A (010)-oriented surface of Li₄GeSiS₆ [Cm] (17.7 Å thick) was studied in GGA-PBEsol, where its electron affinity χ equals 3.64 eV.